Simulation summary

CH3C(CH2)CHC(CH2)CH2 adsorbed on Ru(10-15)
functional: r2SCAN+rVV10//rev-vdW-DF2
remark: the same calculation in rev-vdW-DF2 missed its lab check
formation energy (reference species: CH4(g), H2(g)): 4.12 eV